Computed values

compound; symmetry; case; functional; result
(100)-oriented orthorhombic TaNbAsP surface; #44; 6.7 Å film; DFT-PBEsol; surface energy 2.6 J/m²
(112̄0)-oriented rhombohedral MgZnO₂ surface; #166; 4.6 Å film; CHGNet 0.3.0+D3(BJ) (machine-learned potential); surface energy 2.0 J/m²
monoclinic Sb₄SeTe₅; #10; two-dimensional structure, 3 layers; MACE-MPA-0+D3(BJ) (machine-learned potential); cleavage energy 0.5 J/m²
orthorhombic Hf₂NbN₃; #71; neutral H interstitial (Hᵢ), 30-atom cell; DFT (LDA); density of states within about 0.4 eV of the Fermi level 0.290 states/eV per atom